Relaxed structures from a DFT study of an N vacancy near the interface of SiO2 on the polar faces of GaN

They can include metastable forms and reference structures, such as a clean host or a free molecule. Learned potentials proposed many of the starting structures, and made any amorphous part.

A periodic cell (Ga79H6N74O73Si33, charge -1), relaxed in r2SCAN:
265
Lattice="11.4786 0 0 -0.4415 11.4701 0 0.483 -0.349 25.1699" pbc="T T T"
N 2.291 8.831 0.432
N 8.436 7.19 0.512
N 4.585 11.081 0.606
N 9.363 4.165 0.685
N 6.251 4.836 0.691
N 3.178 5.7 0.657
N 0.094 6.466 0.709
N 5.389 7.979 0.659
N 0.982 3.443 0.838
N 10.702 9.544 0.844
N 1.875 0.437 0.852
N 10.298 1.165 0.916
N 7.192 1.894 0.891
N 4.095 2.692 0.949
N 7.705 10.319 0.855
Ga 4.069 9.31 1.24
Ga 7.998 5.417 1.262
Ga 4.97 6.142 1.286
Ga 1.863 7.044 1.258
Ga 10.228 7.718 1.274
Ga 1.025 10.063 1.345
Ga 6.748 0.088 1.401
Ga 3.71 0.853 1.36
Ga 8.964 2.417 1.444
Ga 2.743 3.967 1.412
Ga 11.104 4.724 1.361
Ga 7.152 8.517 1.363
Ga 0.55 1.68 1.511
Ga 5.868 3.157 1.503
Ga 9.437 10.864 1.514
N 8.045 5.494 3.245
N 4.936 6.112 3.175
N 1.878 7.041 3.236
N 4.11 9.27 3.23
N 6.75 0.103 3.35
N 3.676 0.858 3.33
N 2.735 3.932 3.341
N 11.133 4.719 3.317
N 10.213 7.768 3.263
N 7.113 8.505 3.314
N 1.028 10.044 3.304
N 0.57 1.654 3.426
N 8.946 2.434 3.393
N 5.86 3.148 3.413
N 9.403 10.825 3.431
Ga 6.299 4.959 3.937
Ga 3.182 5.731 3.903
Ga 0.1 6.526 3.91
Ga 1.91 0.36 3.976
Ga 10.273 1.156 4.037
Ga 7.185 1.883 4.014
Ga 4.074 2.657 3.989
Ga 0.978 3.458 3.996
Ga 9.359 4.246 3.966
Ga 8.45 7.271 3.976
Ga 5.33 7.847 4.012
Ga 2.384 8.798 3.967
Ga 10.74 9.53 3.967
Ga 7.612 10.284 3.997
Ga 4.548 11.04 3.971
N 3.18 5.752 5.847
N 1.904 0.389 5.928
N 7.183 1.956 5.948
N 4.073 2.705 5.939
N 0.986 3.475 5.927
N 9.364 4.293 5.916
N 6.304 5.006 5.884
N 0.103 6.566 5.881
N 8.39 7.37 5.943
N 2.495 8.846 5.932
N 10.786 9.572 5.92
N 7.675 10.392 5.939
N 4.571 11.139 5.925
N 10.294 1.193 5.98
Ga 4.989 6.412 6.287
Ga 8.945 2.491 6.538
Ga 5.85 3.248 6.543
Ga 2.749 4.008 6.539
Ga 11.148 4.765 6.525
Ga 1.922 7.073 6.489
Ga 10.212 7.827 6.546
Ga 6.777 0.174 6.576
Ga 3.664 0.902 6.554
Ga 0.603 1.685 6.569
Ga 8.024 5.566 6.582
Ga 1.089 10.071 6.581
Ga 9.444 10.843 6.559
Ga 6.987 8.707 6.687
Ga 4.406 9.318 6.666
N 5.01 6.353 8.407
N 1.933 7.078 8.422
N 6.782 0.18 8.545
N 3.657 0.933 8.512
N 0.624 1.697 8.531
N 8.935 2.486 8.47
N 5.851 3.266 8.495
N 2.733 4.044 8.482
N 11.15 4.745 8.473
N 10.274 7.825 8.501
N 9.452 10.848 8.515
N 8.045 5.546 8.554
N 1.029 10.118 8.561
N 7.244 8.607 8.653
N 4.128 9.364 8.663
Ga 10.284 1.209 9.024
Ga 0.174 6.551 8.995
Ga 7.175 1.992 9.134
Ga 4.059 2.763 9.052
Ga 9.379 4.255 9.124
Ga 3.257 5.823 9.11
Ga 1.925 0.42 9.226
Ga 0.995 3.497 9.171
Ga 6.255 5.051 9.174
Ga 8.533 7.314 9.221
Ga 5.482 8.058 9.215
Ga 2.34 8.821 9.152
Ga 10.759 9.573 9.208
Ga 7.696 10.393 9.214
Ga 4.564 11.181 9.156
N 10.251 1.221 10.908
N 3.998 2.791 10.94
N 0.235 6.553 10.868
N 7.139 1.997 11.091
N 9.37 4.236 11.068
N 3.257 5.807 11.05
N 2.371 8.824 11.111
N 4.551 11.196 11.14
N 0.923 3.47 11.2
N 6.223 5.002 11.22
N 8.531 7.298 11.211
N 7.756 10.419 11.163
N 1.944 0.435 11.3
N 5.5 8.077 11.252
N 10.803 9.52 11.255
Ga 4.138 9.371 11.445
Ga 11.119 4.872 11.599
Ga 6.808 0.206 11.733
Ga 0.461 1.618 11.681
Ga 8.936 2.45 11.676
Ga 5.73 3.168 11.697
Ga 10.368 7.631 11.671
Ga 9.557 10.942 11.701
Ga 3.76 1.087 11.752
Ga 2.742 4.051 11.764
Ga 8.023 5.477 11.759
Ga 1.917 7.019 11.77
Ga 4.926 6.302 11.949
Ga 7.283 8.652 11.898
Ga 1.104 10.06 11.93
O 10.661 6.034 13.075
O 10.957 0.329 13.21
O 4.878 2.074 13.205
H 2.762 4.022 13.292
H 1.727 6.898 13.28
O 8.951 2.014 13.443
O 6.656 -0.099 13.48
O 8.189 5.309 13.554
O 7.394 8.975 13.7
O 1.446 9.772 13.685
O 4.799 6.361 13.787
Si 9.609 5.585 14.239
Si 9.827 0.944 14.266
Si 7.073 10.394 14.421
Si 4.952 2.442 14.805
O 8.496 11.15 14.788
O 6.061 3.646 14.878
O 3.186 8.097 14.906
Si 2.385 9.502 14.947
O 10.115 4.265 15.001
O 3.533 10.664 14.966
Si 3.939 6.681 15.114
O 3.502 2.937 15.325
O 2.811 5.512 15.344
O 9.62 6.844 15.266
O 10.589 1.693 15.483
O 0.972 3.531 15.693
O 6.096 10.263 15.727
O 5.41 1.221 15.754
Si 2.488 4.042 15.934
Si 10.887 3.219 15.95
O 7.376 5.84 16.035
Si 4.728 11.098 15.98
Si 6.782 4.314 16.167
O 1.545 9.55 16.318
Si 8.523 6.948 16.435
O 4.797 6.792 16.533
O 7.901 3.289 16.714
O 8.183 8.524 16.665
O 10.502 9.867 16.861
O 5.627 4.446 17.306
O 10.35 3.351 17.494
O 2.628 4.107 17.523
Si 0.495 9.58 17.515
Si 9.021 9.651 17.492
O 4.223 10.807 17.49
O 8.114 10.978 17.689
Si 5.275 5.941 17.85
O 9.122 6.47 17.863
Si 8.816 3.203 18.059
O 0.513 8.154 18.308
O 0.911 10.781 18.54
O 6.605 6.44 18.683
O 8.564 1.821 18.843
Si 2.755 4.864 18.925
O 4.066 5.826 18.913
Si 4.871 -0.185 19.023
Si 8.007 0.314 19.001
O 9.372 9.194 19.015
O 6.416 0.264 19.149
O 8.35 4.368 19.096
Si 8.139 5.978 19.06
O 1.464 5.796 19.213
O 3.986 1.155 19.274
Si 0.987 7.293 19.602
O 2.922 3.656 19.966
O 4.02 10.04 20.004
Si 1.193 -0.14 20.065
O 2.258 8.053 20.246
O 1.635 1.406 20.265
Si 3.121 2.091 20.287
O 8.146 11.074 20.346
Si 9.43 10.099 20.367
O 8.599 6.629 20.455
O 10.693 11.099 20.485
O 11.229 7.122 20.655
Si 2.867 9.378 20.953
O 1.686 10.479 21.064
Si 9.77 7.356 21.31
O 9.488 8.945 21.482
O 3.945 2.155 21.669
O 5.345 -0.006 22.327
O 3.236 8.926 22.473
Si 4.822 1.429 22.799
O 9.658 6.739 22.826
O 5.728 8.929 23.372
O 4.913 4.44 23.469
O 11.052 4.562 23.525
O 2.309 5.027 23.483
O 1.118 7.621 23.496
O 6.036 2.198 23.552
O 9.782 2.194 23.605
O 8.36 4.369 23.578
O 6.971 6.536 23.634
O 1.111 1.159 23.732
O 7.778 -0.279 23.809
O 4.269 6.879 23.761
O 8.308 8.615 23.816
Si 2.278 8.678 23.786
O 9.902 10.622 23.835
Ga 5.591 10.661 23.788
O 3.688 0.985 23.939
Ga 6.601 3.964 23.934
Ga 0.751 5.871 23.92
Si 8.518 7.034 23.945
O 1.612 10.17 23.872
Si 9.781 3.736 24.03
Si 3.755 5.35 24.038
Ga 10.847 0.862 24.12
Si 5.726 7.531 24.063
Si 2.296 0.244 24.265
Si 8.435 10.14 24.259
H 7.657 1.504 25.036
H 1.46 3.029 24.985
H 11.136 9.317 24.998
H 4.658 2.359 25.104

A periodic cell (Ga79H6N74O73Si33, net moment 1 μB), relaxed in r2SCAN:
265
Lattice="11.4786 0 0 -0.4415 11.4701 0 0.483 -0.349 25.1699" pbc="T T T"
N 2.307 8.861 0.428
N 8.475 7.208 0.488
N 4.602 11.132 0.592
N 9.385 4.197 0.701
N 3.234 5.753 0.723
N 0.125 6.493 0.715
N 5.424 8.032 0.668
N 1.897 0.475 0.85
N 6.25 4.904 0.75
N 10.716 9.578 0.82
N 7.731 10.394 0.817
N 10.322 1.207 0.902
N 7.196 1.949 0.899
N 1.019 3.485 0.854
N 4.117 2.736 0.977
Ga 10.261 7.749 1.248
Ga 4.08 9.364 1.198
Ga 8.017 5.449 1.266
Ga 1.885 7.075 1.266
Ga 7.226 8.576 1.266
Ga 1.037 10.102 1.317
Ga 6.76 0.133 1.382
Ga 3.728 0.894 1.358
Ga 8.98 2.445 1.436
Ga 2.772 4.014 1.445
Ga 11.126 4.752 1.364
Ga 5.007 6.236 1.377
Ga 0.571 1.719 1.502
Ga 5.883 3.212 1.539
Ga 9.462 10.907 1.486
N 1.899 7.05 3.249
N 10.263 7.781 3.238
N 7.259 8.567 3.198
N 4.096 9.326 3.198
N 6.749 0.134 3.343
N 3.688 0.892 3.343
N 11.143 4.728 3.322
N 8.052 5.505 3.257
N 4.995 6.308 3.33
N 1.031 10.074 3.279
N 0.589 1.687 3.422
N 8.948 2.445 3.389
N 2.773 3.992 3.378
N 9.43 10.86 3.41
N 5.866 3.221 3.455
Ga 0.121 6.527 3.904
Ga 8.514 7.271 3.912
Ga 5.496 8.12 3.898
Ga 2.361 8.816 3.924
Ga 10.748 9.546 3.94
Ga 7.645 10.332 3.95
Ga 1.916 0.38 3.966
Ga 10.291 1.181 4.024
Ga 7.183 1.915 4.012
Ga 4.083 2.684 4.011
Ga 1.002 3.485 4
Ga 9.367 4.249 3.963
Ga 6.303 5.035 4.002
Ga 3.225 5.79 3.956
Ga 4.548 11.066 3.973
N 1.89 0.368 5.921
N 7.145 1.924 5.95
N 0.982 3.457 5.932
N 9.339 4.247 5.916
N 3.206 5.752 5.901
N 0.097 6.517 5.878
N 8.466 7.281 5.881
N 2.358 8.801 5.887
N 10.746 9.55 5.896
N 7.623 10.326 5.91
N 4.542 10.995 5.942
N 10.272 1.159 5.97
N 4.067 2.666 5.963
N 6.243 5.072 5.955
Ga 8.919 2.447 6.538
Ga 11.124 4.723 6.532
Ga 1.88 7.022 6.509
Ga 10.242 7.792 6.533
Ga 7.105 8.54 6.486
Ga 9.408 10.809 6.542
Ga 6.734 0.121 6.565
Ga 3.654 0.846 6.563
Ga 0.586 1.661 6.567
Ga 5.831 3.242 6.565
Ga 2.739 3.976 6.565
Ga 8.019 5.515 6.595
Ga 4.15 9.155 6.614
Ga 1.021 10.065 6.574
Ga 4.908 6.362 6.659
N 1.908 7.026 8.439
N 6.745 0.125 8.522
N 3.629 0.882 8.513
N 0.589 1.649 8.524
N 8.903 2.44 8.465
N 5.827 3.214 8.51
N 2.698 3.992 8.506
N 11.121 4.698 8.475
N 10.236 7.784 8.486
N 7.151 8.535 8.487
N 9.414 10.792 8.491
N 8.01 5.493 8.558
N 4.962 6.24 8.615
N 4.109 9.298 8.598
N 1.001 10.072 8.553
Ga 10.248 1.156 9.013
Ga 0.134 6.506 8.999
Ga 7.147 1.932 9.132
Ga 4.032 2.711 9.072
Ga 9.352 4.207 9.13
Ga 7.648 10.317 9.148
Ga 4.53 11.116 9.137
Ga 1.892 0.378 9.231
Ga 0.955 3.44 9.189
Ga 3.178 5.749 9.213
Ga 8.479 7.273 9.181
Ga 5.439 8.005 9.239
Ga 2.311 8.773 9.159
Ga 10.728 9.528 9.204
Ga 6.25 4.958 9.265
N 10.21 1.167 10.89
N 0.205 6.507 10.864
N 3.968 2.744 10.957
N 7.108 1.938 11.081
N 9.335 4.192 11.07
N 3.196 5.746 11.135
N 2.349 8.779 11.107
N 7.718 10.343 11.101
N 4.517 11.137 11.124
N 0.877 3.412 11.213
N 8.483 7.256 11.165
N 10.772 9.472 11.248
N 1.909 0.391 11.286
N 6.199 4.934 11.275
N 5.468 8.035 11.254
Ga 4.106 9.325 11.489
Ga 11.085 4.828 11.602
Ga 6.785 0.141 11.699
Ga 3.728 1.031 11.747
Ga 0.411 1.554 11.709
Ga 8.903 2.401 11.666
Ga 5.704 3.099 11.739
Ga 10.325 7.58 11.661
Ga 9.515 10.89 11.671
Ga 2.693 3.974 11.811
Ga 8 5.436 11.776
Ga 1.864 6.984 11.809
Ga 7.254 8.603 11.896
Ga 1.075 10.021 11.925
Ga 4.895 6.247 11.974
O 10.611 6.035 13.048
O 10.953 0.319 13.181
O 4.875 2.036 13.216
H 2.694 3.894 13.335
H 1.634 6.929 13.315
O 6.658 -0.163 13.445
O 8.935 1.988 13.433
O 8.169 5.301 13.567
O 7.415 8.935 13.686
O 1.465 9.779 13.67
O 4.799 6.361 13.799
Si 9.595 5.575 14.243
Si 9.823 0.925 14.254
Si 7.08 10.354 14.408
Si 4.962 2.423 14.817
O 8.504 11.117 14.757
O 6.059 3.639 14.87
O 3.166 8.081 14.899
Si 2.391 9.501 14.944
O 10.139 4.247 14.961
O 3.555 10.647 14.955
Si 3.928 6.672 15.124
O 3.513 2.911 15.343
O 2.812 5.487 15.326
O 9.624 6.829 15.269
O 10.586 1.678 15.464
O 5.442 1.201 15.748
O 0.982 3.501 15.686
O 6.106 10.236 15.714
Si 10.893 3.204 15.934
Si 2.493 4.022 15.935
O 7.368 5.85 16.029
Si 4.744 11.081 15.978
Si 6.778 4.321 16.157
O 1.548 9.575 16.308
Si 8.521 6.952 16.432
O 4.781 6.791 16.54
O 8.194 8.531 16.648
O 7.906 3.302 16.697
O 10.508 9.883 16.85
O 5.624 4.446 17.296
O 10.351 3.352 17.471
O 2.63 4.108 17.52
Si 0.5 9.601 17.508
Si 9.028 9.66 17.481
O 4.231 10.806 17.487
O 8.114 10.982 17.673
Si 5.271 5.938 17.853
O 9.12 6.476 17.859
Si 8.819 3.209 18.043
O 0.526 8.173 18.295
O 0.916 10.801 18.534
O 6.604 6.437 18.68
O 8.57 1.826 18.822
Si 2.75 4.867 18.922
O 4.067 5.819 18.92
Si 4.877 -0.174 19.018
Si 8.01 0.322 18.985
O 9.38 9.203 19.003
O 6.42 0.278 19.137
O 8.356 4.37 19.085
Si 8.138 5.978 19.053
O 1.46 5.806 19.195
O 3.991 1.162 19.28
Si 0.997 7.306 19.585
O 2.903 3.662 19.966
O 4.03 10.05 20.002
Si 1.198 -0.134 20.064
O 2.274 8.05 20.235
O 1.647 1.405 20.29
Si 3.128 2.103 20.292
O 8.149 11.085 20.331
O 8.602 6.633 20.446
Si 9.433 10.111 20.354
O 10.697 11.108 20.482
O 11.237 7.144 20.638
Si 2.875 9.379 20.938
O 1.684 10.467 21.057
Si 9.776 7.372 21.284
O 9.48 8.957 21.471
O 3.964 2.199 21.67
O 5.35 0.044 22.324
O 3.253 8.933 22.462
Si 4.841 1.483 22.803
O 9.674 6.755 22.803
O 5.744 8.965 23.388
O 4.926 4.468 23.51
O 11.07 4.598 23.539
O 1.126 7.656 23.501
O 6.062 2.24 23.568
O 9.788 2.237 23.614
O 8.371 4.422 23.635
O 2.336 5.048 23.567
O 6.987 6.57 23.634
O 1.136 1.202 23.731
O 7.801 -0.239 23.764
O 4.288 6.912 23.79
O 8.339 8.642 23.83
Si 2.295 8.709 23.772
Ga 5.614 10.706 23.764
O 9.93 10.665 23.802
Ga 0.77 5.906 23.925
Si 8.544 7.051 23.922
O 1.654 10.21 23.869
O 3.713 1.045 23.954
Si 9.8 3.775 24.046
Ga 6.612 4.008 23.968
Ga 10.87 0.905 24.097
Si 3.787 5.388 24.093
Si 5.747 7.564 24.068
Si 8.461 10.187 24.218
Si 2.325 0.288 24.259
H 7.643 1.573 25.043
H 1.514 3.083 25
H 11.146 9.348 24.973
H 4.679 2.408 25.132

A periodic cell (Ga79H6N74O73Si33, net moment 1 μB), relaxed in r2SCAN:
265
Lattice="11.4786 0 0 -0.4415 11.4701 0 0.483 -0.349 25.1699" pbc="T T T"
N 2.265 8.874 0.403
N 8.44 7.226 0.511
N 4.583 11.16 0.568
N 9.366 4.206 0.705
N 3.21 5.768 0.719
N 0.097 6.507 0.715
N 5.39 8.046 0.668
N 1.872 0.487 0.84
N 6.231 4.914 0.75
N 10.685 9.588 0.83
N 7.703 10.377 0.839
N 10.298 1.208 0.913
N 7.181 1.954 0.898
N 0.999 3.496 0.857
N 4.093 2.758 0.965
Ga 4.035 9.394 1.149
Ga 3.703 0.915 1.335
Ga 7.999 5.456 1.272
Ga 1.861 7.089 1.259
Ga 10.232 7.759 1.259
Ga 7.171 8.573 1.322
Ga 1.005 10.116 1.311
Ga 6.741 0.139 1.377
Ga 8.962 2.454 1.442
Ga 2.751 4.033 1.448
Ga 11.108 4.764 1.364
Ga 4.984 6.245 1.372
Ga 0.549 1.728 1.503
Ga 5.864 3.216 1.529
Ga 9.43 10.91 1.506
N 4.012 9.395 3.119
N 1.882 7.065 3.245
N 10.226 7.791 3.249
N 6.738 0.139 3.339
N 3.659 0.928 3.32
N 11.135 4.741 3.322
N 8.048 5.511 3.26
N 4.981 6.31 3.324
N 7.148 8.55 3.283
N 0.987 10.095 3.273
N 0.567 1.7 3.425
N 8.939 2.454 3.393
N 5.857 3.221 3.443
N 2.76 4.016 3.383
N 9.385 10.857 3.431
Ga 0.106 6.54 3.905
Ga 8.477 7.279 3.939
Ga 5.317 8.156 3.9
Ga 2.321 8.841 3.903
Ga 10.719 9.555 3.949
Ga 4.521 11.108 3.932
Ga 1.899 0.397 3.958
Ga 10.272 1.181 4.029
Ga 7.177 1.918 4.01
Ga 4.073 2.706 4.004
Ga 0.993 3.497 4.001
Ga 9.365 4.255 3.967
Ga 6.302 5.032 3.985
Ga 3.22 5.81 3.964
Ga 7.602 10.315 3.987
N 1.895 0.382 5.912
N 7.174 1.906 5.947
N 1.015 3.473 5.934
N 9.379 4.237 5.92
N 6.315 5.008 5.933
N 3.298 5.806 5.917
N 0.135 6.522 5.879
N 8.499 7.267 5.904
N 2.36 8.826 5.869
N 10.748 9.553 5.903
N 7.594 10.251 5.948
N 4.548 11.082 5.901
N 10.277 1.146 5.976
N 4.081 2.693 5.955
Ga 4.187 9.242 6.446
Ga 8.94 2.444 6.543
Ga 11.156 4.731 6.536
Ga 1.922 7.04 6.503
Ga 10.271 7.789 6.541
Ga 6.754 0.112 6.567
Ga 3.652 0.883 6.552
Ga 0.596 1.672 6.563
Ga 5.859 3.215 6.56
Ga 2.777 4.015 6.562
Ga 8.065 5.498 6.603
Ga 5.077 6.335 6.645
Ga 7.124 8.451 6.64
Ga 1.025 10.081 6.569
Ga 9.395 10.791 6.552
N 1.939 7.031 8.431
N 6.776 0.123 8.525
N 3.655 0.885 8.503
N 0.614 1.657 8.521
N 8.928 2.441 8.471
N 5.855 3.216 8.508
N 2.729 4 8.502
N 11.15 4.705 8.479
N 10.27 7.784 8.495
N 4.161 9.28 8.478
N 1.029 10.078 8.545
N 9.442 10.797 8.5
N 8.043 5.495 8.57
N 4.997 6.249 8.602
N 7.217 8.544 8.6
Ga 10.277 1.16 9.017
Ga 0.17 6.511 9.003
Ga 7.171 1.931 9.136
Ga 4.061 2.713 9.066
Ga 9.384 4.205 9.138
Ga 2.365 8.784 9.112
Ga 4.556 11.098 9.099
Ga 1.917 0.384 9.221
Ga 0.986 3.448 9.185
Ga 3.215 5.757 9.197
Ga 8.53 7.263 9.227
Ga 5.47 8.014 9.235
Ga 10.76 9.529 9.208
Ga 7.687 10.334 9.187
Ga 6.281 4.961 9.268
N 10.244 1.169 10.896
N 0.235 6.508 10.869
N 3.998 2.746 10.951
N 7.134 1.94 11.085
N 9.367 4.191 11.078
N 3.23 5.749 11.12
N 2.392 8.788 11.068
N 7.754 10.356 11.134
N 4.545 11.132 11.093
N 0.911 3.416 11.21
N 8.524 7.252 11.202
N 10.804 9.473 11.249
N 1.938 0.394 11.278
N 6.228 4.937 11.277
N 5.492 8.04 11.255
Ga 4.137 9.33 11.5
Ga 11.117 4.829 11.609
Ga 6.806 0.144 11.706
Ga 3.758 1.029 11.727
Ga 0.445 1.561 11.704
Ga 8.931 2.4 11.671
Ga 5.73 3.101 11.74
Ga 10.366 7.582 11.683
Ga 9.552 10.894 11.69
Ga 2.726 3.981 11.803
Ga 8.03 5.431 11.789
Ga 1.903 6.995 11.785
Ga 7.284 8.605 11.904
Ga 1.112 10.019 11.902
Ga 4.921 6.252 11.973
O 10.652 6.026 13.066
O 10.967 0.314 13.195
O 4.898 2.031 13.211
H 2.733 3.907 13.327
H 1.683 6.963 13.294
O 8.945 1.982 13.436
O 6.197 11.28 13.444
O 8.201 5.286 13.578
O 1.5 9.765 13.647
O 7.417 8.922 13.699
O 4.812 6.361 13.798
Si 9.829 0.918 14.26
Si 9.624 5.567 14.255
Si 7.076 10.343 14.412
Si 4.977 2.418 14.814
O 8.498 11.115 14.754
O 6.075 3.632 14.873
O 3.179 8.076 14.914
Si 2.399 9.494 14.941
O 10.159 4.24 14.978
O 3.556 10.645 14.965
Si 3.94 6.664 15.125
O 3.528 2.907 15.336
O 2.82 5.48 15.318
O 9.64 6.823 15.278
O 10.588 1.667 15.476
O 5.453 1.195 15.747
O 0.997 3.48 15.689
O 6.107 10.229 15.722
Si 10.908 3.19 15.946
Si 2.506 4.014 15.93
O 7.38 5.841 16.033
Si 4.747 11.077 15.985
Si 6.792 4.311 16.163
O 1.53 9.566 16.29
Si 8.53 6.944 16.437
O 4.792 6.776 16.541
O 8.192 8.521 16.649
O 7.921 3.294 16.704
O 10.497 9.882 16.853
O 5.636 4.435 17.301
O 10.366 3.338 17.484
O 2.643 4.108 17.515
Si 0.493 9.601 17.501
Si 9.018 9.652 17.485
O 4.232 10.807 17.493
O 8.103 10.974 17.679
Si 5.28 5.926 17.857
O 9.128 6.473 17.866
Si 8.832 3.2 18.052
O 0.52 8.181 18.301
O 0.915 10.809 18.517
O 6.612 6.426 18.686
O 8.577 1.817 18.831
Si 2.75 4.87 18.916
O 4.073 5.814 18.921
Si 4.872 -0.17 19.024
Si 8.006 0.317 18.993
O 9.367 9.191 19.006
O 6.415 0.284 19.145
O 8.371 4.363 19.093
Si 8.147 5.972 19.061
O 1.46 5.811 19.18
O 3.984 1.166 19.279
Si 0.992 7.306 19.586
Si 1.188 -0.131 20.048
O 2.888 3.666 19.962
O 4.022 10.056 20.008
O 2.273 8.046 20.235
O 1.637 1.407 20.28
Si 3.116 2.107 20.286
O 8.139 11.072 20.337
Si 9.428 10.103 20.353
O 8.606 6.626 20.457
O 10.686 11.11 20.46
O 11.237 7.133 20.645
Si 2.863 9.382 20.935
O 1.667 10.465 21.042
Si 9.777 7.368 21.297
O 9.491 8.956 21.475
O 3.949 2.209 21.665
O 5.342 0.059 22.315
O 3.225 8.946 22.466
Si 4.823 1.493 22.8
O 9.662 6.761 22.823
O 5.725 8.977 23.388
O 4.901 4.471 23.515
O 11.053 4.596 23.543
O 1.084 7.668 23.485
O 6.042 2.249 23.569
O 9.76 2.238 23.625
O 8.353 4.429 23.637
O 2.312 5.068 23.565
O 6.969 6.577 23.641
O 1.105 1.222 23.732
O 7.793 -0.232 23.785
O 4.276 6.919 23.782
O 8.318 8.648 23.824
Si 2.248 8.724 23.762
Ga 5.604 10.722 23.756
O 9.913 10.663 23.826
O 3.687 1.048 23.941
Ga 0.741 5.919 23.921
Si 8.523 7.061 23.936
O 1.608 10.227 23.854
Ga 6.591 4.019 23.968
Ga 10.844 0.907 24.107
Si 9.78 3.779 24.05
Si 3.765 5.4 24.09
Si 5.73 7.575 24.067
Si 2.294 0.301 24.249
Si 8.443 10.182 24.237
H 7.636 1.577 25.042
H 1.496 3.093 25.003
H 11.104 9.362 24.983
H 4.654 2.443 25.119
